First-principles data

1. Ti3VO8 in Cm, (001) biaxial strain, ε = -1.5%: GGA-PBE maximum first-shell bond length around vanadium 1.664 angstrom, strain perpendicular to the (001) plane 1.512 %